DFT results

[CCSD(T)//ωB97X-D3(BJ)] the gas-phase dissociative ionization e⁻ + MgH(iPr) → Mg(iPr)⁺ + H + 2 e⁻ (remark: not checked against measurements): thermochemical onset at 0 K = 9.17 eV